Simulation summary

compound, space group, case, functional, remark, lowest optical phonon frequency at Γ (imaginary shown as negative) [cm⁻¹]
Zr2RuGe, "P21/m, No. 11", -, HSE06, -, 75.28
stannite Cu2HgSnSe4, I-42m, +1.5% uniaxial strain along [110], LDA, -, 37.92
Cu3AuAl4, "P4/mmm, No. 123", -, PET-OMat-S (machine-learned potential), doubtful: it relaxed to a cell whose proportions differ from the given one's by over 8%, 11.77
In2Ga6Se7S, "P3m1, No. 156", "biaxially strained by +1% in the (0001) plane, cell otherwise fixed", PET-MAD-S 1.6+D3(BJ) (machine-learned potential), -, 12.09